crystal & system & theory & result \\
\hline
zinc blende SiGe & Nb incorporated on the Si sublattice (NbSi), an ordered alloy, charge 0, spin 1/2, about D2d symmetry & r2SCAN on HSE06 geometries & total spin-up minus spin-down population of the Ge atoms 0.05 electrons; total spin-up minus spin-down population of the Nb atoms 0.85 electrons; total spin-up minus spin-down population of the Si atoms 0.09 electrons \\
argutite (GeO2) & Mo incorporated on the Ge sublattice (MoGe), charge 0, S = 1, approximately D2h symmetry & PBEsol on HSE06 geometries & total spin-up minus spin-down population of the Ge atoms 0.10 electrons; total spin-up minus spin-down population of the Mo atoms 1.46 electrons; total spin-up minus spin-down population of the O atoms 0.44 electrons \\